First-principles data

1. HfZrO4 [Pc], F on O's site next to Ti on Hf's site, polar orthorhombic phase, Hf and Zr in alternate (001) planes, charge +2, spin 1/2, on the O site with 1 Hf and 2 Zr at a mean 2.11 Å, about C1 symmetry, nucleus: Hf with 7 O at 2.11 to 2.22 Å, 2.16 Å from the atom with the most spin: DD-PBE0 on HSE06 geometries atomic spin population (Voronoi partitioning) -0.006 electrons
2. Au [Fm3̄m], V(Au)–Bᵢ pair: RPBE + defect scattering theory (remark: another form has nearly the same energy) specific residual resistivity (dilute limit) 6.05 μΩ cm per at.%
3. bare Ir(111), band of the umbrella of CH3 bonded to Si (3 modes per cell) at the reacting site before the step SiMe3* → SiMe2* + Me* (earlier: SiMe3(NMe2) dissociates at its bond to NMe2), 1.0 nm² cell: rev-vdW-DF2 (remark: such values missed their lab check in r2SCAN+rVV10) harmonic vibrational frequency (intensity-weighted average) 1218 cm^-1
4. Ga₂O₃ with an amorphous structure, Ga atom (bonded to 4 O; 2.94 Å from the defect) at interstitial H (charge -1; as H on metal; nearest metals Ga at 1.6 Å, Ga at 2.0 Å, Ga at 2.7 Å, Ga at 2.9 Å and Ga at 2.9 Å): DFT-r2SCAN (remark: such values missed their lab check; a learned potential made the glass; usually not the lowest form at this charge) ⁷¹Ga quadrupole coupling constant (C_Q) -11.3 MHz, quadrupolar asymmetry parameter ηQ 0.32
5. α-cristobalite SiO2(101) with 4.9 single silanols per nm², band of the bend of CH bonded to two C and Ru (mixed with the C-C stretch of CH bonded to two C and Ru; the highest in wavenumber of 3 such; 2 modes per cell) at the reacting site before the step O-Ru(EtCp)* + N2H4 → O-Ru(NHNH2)* + EtCpH (earlier: Ru(EtCp)(dmpd) binds at O-H and loses dmpd as Hdmpd; dmpd = 2,4-dimethylpentadienyl), 1.6 nm² cell: r2SCAN+rVV10 (remark: such values missed their lab check in r2SCAN+rVV10) min. harmonic freq. in the band 1206 cm^-1, harmonic wavenumber of the highest mode in the band 1235 cm^-1
6. AlF₃(s) [R-3c], etch reaction AlF3(s) + H2O(g) → AlF2(OH)(g) + HF(g): rev-vdW-DF2//r2SCAN+rVV10 (remark: only r2SCAN+rVV10 has a lab check's verdict) overall reaction energy, normalized per atom removed 3.27 eV
7. H₂* → 2H* step on Rh(111) precovered with N,N'-dimethylacetamidinate (Me-amd) at 2.5 per nm², 1.57 nm² cell, Me-amd: N,N'-dimethylacetamidinate: r2SCAN+rVV10//rev-vdW-DF2 (remark: the same calculation in rev-vdW-DF2 missed its lab check on clean surfaces' barriers; it may split as it lands; the slab's lower magnetic state isn't used) forward barrier Ea,fwd, referenced to the adsorbed reactant 0.01 eV
8. silicon-rich hydrogenated amorphous silicon nitride (SiN:H) with 13% H (modelled as Si52N56H16), reaction Si-Si + HCl → Si-Cl + H-Si of one molecule with one Si-Si bond, at one 2.44 Å bond picked as typical, with the attacked Si bonded to 3 N and 1 Si, and the leaving Si to 3 N and 1 Si at angles of 90°, 114° and 119° to the bond: r2SCAN+rVV10 (remark: the glass is a bond-switching model) zero-point energy correction to the pre-reaction complex energy (relative to the free gas and the empty glass) 0.11 eV, zero-point energy correction to the transition-state energy relative to the free gas and the empty glass 0.07 eV, zero-point energy correction to the reaction energy (relative to the free gas and the empty glass) 0.14 eV
9. amorphous In-Ga-Zn oxide (In:Ga:Zn = 3:2:1), O atom (bonded to 1 In, 1 Ga and 2 Zn; 3.09 Å from the defect) at an O vacancy (charge 0; the missing O was bonded to 3 In and 1 Zn; nearest metals In at 1.9 Å, Zn at 1.9 Å, In at 2.1 Å, In at 3.2 Å and Zn at 3.5 Å): HSE06 on r2SCAN geometries (remark: such values missed their lab check; a learned potential made the glass; it may ionize in a larger cell) electric quadrupole coupling constant C_Q of the O-17 nucleus 2.55 MHz
10. La on Hf's site near the interface of monoclinic HfO2(001) on amorphous SiO2, 0.9 Å into the monoclinic HfO2 from interface 2, at a site bonded to 7 O: TASK (remark: one site in one model; shallow levels aren't counted) favored charge state at EF = EV of monoclinic HfO₂ 1 e, stable q for EF = CBM of monoclinic HfO₂ -1 e
11. Nb monomer on bare GaN(101̄0): transition-state theory on rev-vdW-DF2 with r2SCAN+rVV10's prefactor (remark: the same calculation in r2SCAN+rVV10 missed its lab check on barriers; the adatom is metastable, as it's lower once it enters or rearranges the surface; assumes that the spin changes freely along the path) surface-diffusion hop rate per path, second-lowest-barrier direction, 25 °C 7.3e-53 s⁻¹, surface-diffusion hop rate per path, second-lowest-barrier direction, 100 °C 1.2e-39 s⁻¹, surface-diffusion hop rate per path, second-lowest-barrier direction, 250 °C 1.5e-24 s⁻¹, surface-diffusion hop rate per path, second-lowest-barrier direction, 400 °C 3.4e-16 s⁻¹
12. SiHI2 adsorbed on Si-terminated IrSi(011) (axes b < a < c) precovered with 2.5 CH2CHCH2 per nm², 1.57 nm² cell: RPBE//rev-vdW-DF2 (remark: the same calculation in rev-vdW-DF2 missed its lab check on clean surfaces; the layer rearranges into a higher form than its reference, and a lower one may exist; an adsorbed state may be short-lived) E_ads − E_ads(clean surface), positive if weaker 0.69 eV